First-principles data

Task: estimate the HSE06 result for sodium hexafluorozirconate in P3̄1m, trigonal.
Answer: calculated lowest direct bandgap 9.36 eV

Task: estimate the r²SCAN result for LiH₃F₄ in R3, rhombohedral.
Answer: calculated lowest direct bandgap 8.86 eV

Q: What does HSE06 give for BaCa3Te4 in P63/mmc?
A: The calculated lowest direct bandgap is 3.06 eV.

Task: estimate the HSE06 result for AgRh(CO3)2 in P-3c1.
Answer: calculated lowest direct bandgap 3.85 eV

Q: What does r2SCAN+rVV10 give for ZnHCl in P2₁2₁2₁, orthorhombic?
A: The calculated lowest direct bandgap is 5.06 eV.

Task: estimate the HSE06 result for La₄O₅F₂ in R3̄m, rhombohedral.
Answer: calculated lowest direct bandgap 5.60 eV

Q: What does HSE06 give for CsCuS2 in Cmcm?
A: The calculated lowest direct bandgap is 2.10 eV.

Task: estimate the HSE06 result for Sb2O2ICl in P-1.
Answer: calculated lowest direct bandgap 2.96 eV

Task: estimate the HSE06 result for TlIrBr₆ in R3̄m, rhombohedral.
Answer: calculated lowest direct bandgap 1.46 eV

Task: estimate the HSE06 result for LuBO3 in Cmcm.
Answer: calculated lowest direct bandgap 6.23 eV

Q: What does HSE06 give for Mn2ZnAs2 in P42/nmc?
A: The calculated lowest direct bandgap is 1.50 eV.

Task: estimate the r2SCAN+rVV10 result for lithium gallium hydride in I4̄2m, tetragonal.
Answer: calculated lowest direct bandgap 5.49 eV

Q: What does HSE06 give for barium cyanamide in R3̄m, rhombohedral?
A: The calculated lowest direct bandgap is 5.08 eV.

Q: What does HSE06 give for copper tantalum telluride in P4̄3m, cubic?
A: The calculated lowest direct bandgap is 2.25 eV and the calculated E_gap with SO coupling is 1.60 eV.

Task: estimate the HSE06 result for RbKSe₃ in Cmc2₁, orthorhombic.
Answer: calculated lowest direct bandgap 1.60 eV

Task: estimate the HSE06 result for YNb₃O₆ in P6̄2m, hexagonal.
Answer: calculated lowest direct bandgap 2.25 eV